Calculated properties

crystal	symmetry	system	functional	average DOS within approximately ±0.4 eV of the Fermi level [states/eV per atom]
CrB-type ScSi	Cmcm	Hf substituting for Sc, 1 in 14	PBEsol	0.516